Computed values

At the GGA-PBEsol level, orthorhombic Ti2Ni2Ga (#65) shows a DOS near EF (about ±0.2 eV) of 0.938 states/eV per atom, a G_Hill of 49.85 GPa, an E_VRH of 133.0 GPa, a free-carrier plasma energy averaged over all directions of 4.135 eV, a directionally averaged resistivity–mean free path product of 9.205 10⁻¹⁶ Ω m² and a polycrystalline Poisson's ratio ν (Hill average) of 0.334. At the r²SCAN+D3(BJ) level, monoclinic AgAuS2 (#12) (-1% [100] uniaxial strain) shows a DOS near EF (about ±0.2 eV) of 0.102 states/eV per atom, a ΔE vs. the undeformed cell of 0.171 meV atom⁻¹ and a uniaxial stress (+ tensile, − compressive) of -0.270 GPa. At the HSE level, CaPdAg4 (F-43m) shows a DOS near EF (about ±0.2 eV) of 0.246 states/eV per atom, a G_Hill of 29.93 GPa, an E_VRH of 79.29 GPa, a single-crystal elastic constant C11 of 108.7 GPa, a single-crystal elastic constant C12 of 58.61 GPa and a single-crystal elastic constant C44 of 33.71 GPa. According to r²SCAN+rVV10, tetragonal Sb2Te (#129) has a DOS near EF (about ±0.2 eV) of 0.407 states/eV per atom. According to GGA-PBEsol, rhombohedral Ta2MoN3 (#155) (+2% strain along [0001], no Poisson relaxation) has a DOS near EF (about ±0.2 eV) of 0.397 states/eV per atom, a ΔE vs. the undeformed cell of 9.941 meV atom⁻¹ and a uniaxial stress (+ tensile, − compressive) of 15.10 GPa. According to MS1, trigonal Sc3C2 (#164) has a DOS near EF (about ±0.2 eV) of 0.407 states/eV per atom. At the DFT-LDA level, trigonal Ge6SiC (#156) (ε_biax = +1.5% in the (0001) plane, all other strains zero) shows a DOS near EF (about ±0.2 eV) of 0.090 states/eV per atom. According to GGA-PBEsol, tetragonal MgNiP (#129) has a DOS near EF (about ±0.2 eV) of 0.503 states/eV per atom, a G_Hill of 60.10 GPa, an E_VRH of 153.4 GPa, a single-crystal elastic constant C11 of 191.9 GPa, a single-crystal elastic constant C12 of 60.61 GPa and a single-crystal elastic constant C13 of 81.02 GPa.